{"formula": "Si(111), with one H on each top Si atom", "case": "band of the bend of SiH bonded to three Si (8 modes per cell) at the reacting site after the step Si-H* + Hf(NEtMe)4 → Si-Hf(NEtMe)3* + HNEtMe, 1.2 nm² cell", "xc": "r²SCAN+rVV10", "remark": "the product may have lower forms", "harmonic vibrational frequency (intensity-weighted average) [cm^-1]": 626, "harmonic vibrational frequency upon H-to-D isotopic substitution [cm^-1]": 467}
{"formula": "monoclinic O2Zr", "sg": "P2_1/c, #14", "case": "H_{i}–H_{i} center, charge +1, spin 1/2, about C1 symmetry, nucleus: Zr with 7 O at 2.13 to 2.25 Å and 1 H at 2.39 Å, with the most spin", "xc": "r²SCAN on HSE06 geometries", "remark": "not checked against measurements; this charge is never the stable one", "quadrupole interaction constant eQV_zz/h for zirconium-91 [MHz]": -13.2}
{"formula": "wurtzite AlN with Sc on 8.33% of the cation sites", "case": "(0001) film at +2% biaxial strain, one quasi-random Al44Sc4N48 cell, uniform polarization reversal through the layered hexagonal structure", "xc": "r2SCAN", "remark": "the same calculation in r2SCAN+rVV10 missed its lab check; real films switch at far lower fields", "forward intrinsic coercive field (maximum-slope estimate from the switching path) [MV/cm]": 25.9, "intrinsic switching field from the maximum slope of the energy path, backward [MV/cm]": 25.9}
{"formula": "substitutional Sn (on Si) at the (011) twin interface in Strukturbericht C54 TiSi2", "case": "0.88 solute atoms per nm², axes named a < b < c", "xc": "PBEsol", "remark": "not checked against measurements", "lowest segregation energy relative to the same kind of site in bulk TiSi2 (negative if bound) [eV]": -0.12}
{"formula": "transition state of the gas-phase oxidative addition MoCp(CO)(NO) + CH3OH → MoH(CH3O)Cp(CO)(NO)", "case": "via the spin-singlet route", "xc": "ωB97X-D3(BJ)", "O-H distance (breaking bond) [Å]": 1.44, "Mayer bond order (MBO) of the O–H bond being broken": 0.25, "d(Mo–O) of the forming bond [Å]": 2.11, "Mo–O Mayer bond order (forming bond)": 0.56, "d(Mo–H) of the forming bond [Å]": 1.73, "Mo–H Mayer bond order (forming bond)": 0.46}
{"formula": "MgO (rock salt)", "case": "(001) film clamped to the lattice of TiN, space group Fm-3m, pseudocubic axes a ≤ b, single domain at 0 K and fixed strain", "xc": "PBEsol", "remark": "not checked against measurements; functionals give different space groups; r2SCAN+rVV10 misses the rise in permittivity seen in real (Be,Mg)O films", "relative permittivity normal to the film between −1 and +1 MV/cm": 10.2, "out-of-plane induced polarization at 1 MV/cm [μC/cm2]": 0.82, "dielectric energy storage density under a field of 1 MV/cm perpendicular to the film [J/cm³]": 0.41}
{"formula": "zinc-blende GaP", "sg": "F-43m", "case": "Ta on Ga's site, neutral, 2 unpaired electrons, 1e20 defects/cm³", "xc": "PBEsol (partly with r²SCAN force constants) + T-matrix and Boltzmann transport", "remark": "the same calculation in r2SCAN missed its lab check; leaves out scattering by the defect's spin or reorientation; from a small supercell, whose images affect the defect strongly", "mean phonon-defect scattering rate at 0.5 THz (force-constant perturbation only) [ns⁻¹]": 0.013, "mean phonon-defect scattering rate at 1 THz (force-constant perturbation only) [ns⁻¹]": 0.24, "mean phonon-defect scattering rate at 1.5 THz (force-constant perturbation only) [ns⁻¹]": 1.6, "mean phonon-defect scattering rate at 2 THz (force-constant perturbation only) [ns⁻¹]": 9.0, "mean phonon-defect scattering rate at 3 THz (force-constant perturbation only) [ns⁻¹]": 35}
{"formula": "O-site vacancy in 2:1 In:Ga amorphous oxide (cation atomic ratio)", "case": "sample mean", "xc": "HSE06", "remark": "a learned potential made the glass; not checked against measurements; the RPA puts such levels lower in energy; some of its traps are shallow in r2SCAN, and may ionise in a larger cell", "trap depth below E_C of the (+2/0) level, with the energetically preferred site taken for each charge [eV]": -0.51}
{"formula": "amorphous ternary oxide containing gallium and zinc in a mole ratio of 1 to 1", "case": "O atom (bonded to 1 Ga and 3 Zn; 3.55 Å from the defect) at an O vacancy holding two H (charge +2; as one H on metal and a hydroxyl; the missing O was bonded to 2 Ga and 1 Zn; nearest metals Ga at 1.7 Å, Ga at 2.1 Å, Zn at 2.2 Å, Zn at 3.3 Å and Zn at 3.5 Å)", "xc": "HSE06 on r²SCAN geometries", "remark": "such values missed their lab check; a learned potential made the glass; the sign means little, as η is near 1", "NQCC C_Q for ¹⁷O [MHz]": 3.34}
{"formula": "the reaction CH2NH* → CH2N* + H* on Si-terminated NiSi2(111)", "xc": "r²SCAN+rVV10//rev-vdW-DF2", "remark": "not checked against measurements", "ΔE_rxn (species adsorbed separately) [eV]": 0.22}
{"formula": "beta-N4Si3", "case": "La_{Si}", "xc": "r2SCAN", "remark": "the spin is unsure", "unpaired-electron count n_unp at a net charge of 0": 1, "unpaired-electron count n_unp at a net charge of -1": 0.0, "La site-projected magnetic moment inside the PAW augmentation sphere, defect charge 0 [μB]": 0.00}
{"formula": "Ge(001)–GeO2 interface", "case": "O atom (bonded to 2 Ge at 1.79 to 1.80 Å with an angle of 135°; 0.8 Å into the Ge from the interface) in a stack", "xc": "PBEsol ΔSCF on HSE06 geometries", "remark": "atoms' shifts narrowly missed their lab check; one small model of the interface; includes this model's interface dipole", "core-level shift (CLS) of O 1s from its mean binding energy at interior sites of the amorphous GeO2 [eV]": -1.11, "initial-state (IS) term of the O 1s core-level shift (CLS) with the mean line inside the amorphous GeO2 taken as zero [eV]": 0.07, "final-state contribution to the O 1s core-level shift relative to the mean line inside the amorphous GeO2 [eV]": -1.18}